Within N12, monoclinic Ir₂CoNi (No. 12) (under uniaxial strain of +1.5% in the [100] direction, other dimensions fixed) is found to have a net moment of 0.54 μB per atom.

Within PBEsol, trigonal HfTiVN₃ (No. 156) (under biaxial strain of +1.6% in the (0001) plane, other dimensions fixed) (remark: without LO-TO splitting) is found to have a top optical phonon of 562 cm⁻¹.

Within MS2, tetragonal LaAu₂In₂ (No. 139) is found to have a density of states within about 0.2 eV of the Fermi level of 0.528 states/eV per atom.

Within HISS, orthorhombic La₃CuGe₃ (No. 44) ((001) biaxial strain, ε = -2%) is found to have a volume of 24.3 Å³ per atom.

Within r2SCAN, rhombohedral InBiTe₂ (No. 160) is found to have a hole mass (harmonic mean over directions) of 0.244 m_e, a shear modulus (Hill average) of 11.28 GPa, a Young's modulus (Hill average) of 28.67 GPa, an elastic constant C11 of 45.15 GPa and an elastic constant C12 of 17.13 GPa.

Within MACE-MPA-0 (machine-learned potential), α-BiFeO₃ (under uniaxial strain of -1% in the [0001] direction) is found to have an energy relative to the unstrained cell of 0.463 meV/atom and a uniaxial stress, positive in tension of -1.157 GPa.

orthorhombic Ta₂FeCoPt₄ (No. 65) was studied in r2SCAN, where its net moment equals 0.51 μB per atom.

Within HSE06, trigonal LaCu₂InO₄ (No. 164) is found to have a lowest optical phonon at the zone centre (negative if imaginary) of 32.99 cm⁻¹.

tetragonal TaZr₂Mo₅ (No. 139) was studied in rMS-RPBEl, where its density of states within about 0.2 eV of the Fermi level equals 0.870 states/eV per atom.

trigonal Ir₂Ni (No. 164) (under uniaxial strain of +1% in the [112̄0] direction) was studied in HSE06, where its volume equals 13.5 Å³ per atom.

trigonal WZrS₂Se₂ (No. 156) ((0001) biaxial strain, ε = +1.6%) was studied in BEEF-vdW, where its calculated band gap equals 0.00 eV.

Within RPA@r2SCAN, MoRh2Zn (P4/mmm) is found to have an energy of formation of -0.33 eV per atom.

Within GW (G0W0 from r2SCAN), trigonal ScSiTe₃ (No. 162) is found to have a calculated band gap of 1.59 eV.

Within HSE06, cubic Mg₂LuAg (No. 216) is found to have a density of states within about 0.2 eV of the Fermi level of 0.455 states/eV per atom and a mean Fermi velocity of 6.220 10⁵ m/s.

Within r2SCAN, orthorhombic TaWAs₂ (No. 44) (remark: without LO-TO splitting) is found to have a top optical phonon of 273 cm⁻¹.

Within HSE06+D3(BJ), SiSTe (R-3m) (-0.75% biaxial strain in the (0001) plane) is found to have a volume of 20.8 Å³ per atom.

Within PBEsol, LaMoN3 (Ama2) (remark: doubtful) is found to have a mean lattice thermal conductivity at 300 K of 2.043 W/(m K) and a mean lattice thermal conductivity at 300 K with a single isotope of each element of 2.048 W/(m K).

ZrCu3S4 (I-42m) was studied in PBEsol, where its lowest optical phonon at the zone centre (negative if imaginary) equals 26.70 cm⁻¹.

monoclinic MgMoO₄ (No. 15) was studied in LDA (remark: doubtful: it includes the strain energy of another functional's geometry), where its energy relative to the Cmcm structure equals -17.37 meV/atom.

hexagonal Zr₅NbC₂N₄ (No. 187) was studied in PBEsol, where its energy of formation equals -1.41 eV per atom.

Within r2SCAN, ZrGeO4 (Cmmm) (+0.8% biaxial strain in the (010) plane) is found to have an energy relative to the unstrained cell of 2.636 meV/atom and a mean in-plane stress, positive in tension of 5.215 GPa.

Within PET-OMat-S+D3(BJ) (machine-learned potential), tetragonal CaMg₂NSb (No. 123) is found to have an energy of formation of -0.87 eV per atom.

Within PET-MAD-S 1.6+D3(BJ) (machine-learned potential), rhombohedral KRhO₂ (No. 166) is found to have a mean lattice thermal conductivity at 300 K of 39.11 W/(m K), a lattice thermal conductivity across the c axis at 300 K of 50.96 W/(m K), a lattice thermal conductivity along the c axis at 300 K of 15.40 W/(m K) and a mean lattice thermal conductivity at 300 K with a single isotope of each element of 40.59 W/(m K).

Within r2SCAN, cubic Sc₇In (No. 225) is found to have a calculated band gap of 0.00 eV.